| compound | space group | system | theory | remark | ΔBE(Hf 4f) vs. defect-free bulk [eV] |
|---|---|---|---|---|---|
| monoclinic HfO2 | P21/c | Hg on Hf's site, charge -2, atom: Hf with 7 O at 1.95 to 2.32 Å, 3.9 Å from the defect | HSE06 ΔSCF on r²SCAN geometries | such values missed their lab check, which had only other elements; the frozen core may make Hf's shifts 10 to 20% too large | -0.60 |